{"compound": "tetragonal Zr₁₀O₁₄N₂Se₃", "space_group": "No. 119", "method": "r2SCAN+rVV10", "calculated density [g/cc]": 6.14, "decomposition energy ΔEd (compound minus competing phases) [meV atom⁻¹]": 86, "cohesive energy per atom [eV/atom]": 7.21}
{"compound": "monoclinic Mn₄Si₃", "space_group": "No. 14", "method": "DFT-r2SCAN", "calculated density [g/cc]": 5.88, "decomposition energy ΔEd (compound minus competing phases) [meV atom⁻¹]": 60, "cohesive energy per atom [eV/atom]": 4.14, "total density of states (TDOS) at EF [per eV per atom]": 0.48}